Calculated properties

a mean-field microkinetic model on rev-vdW-DF2 (worse than guessing on published processes) predicts that thermal Ir ALD (precursor: Ir(COD)Cp, reactant: O₂, substrate: Ir(211)) (doses: 10 Pa for 2 s then 100 Pa for 10 s, with 5 s purges, cod: 1,5-cyclooctadiene) (remark: this model missed its lab check; every site acts as a step edge in the model; the precursor already loosens a ligand as it lands; the model has no sink for the precursor's carbon, so any that stays limits growth; crowding rests on a rough rule; no growth of Ir, with solid C favoured; that may be false, as this functional puts deposition too far uphill) has a net Ir growth per cycle (100 °C) of 0.0089 atoms/nm².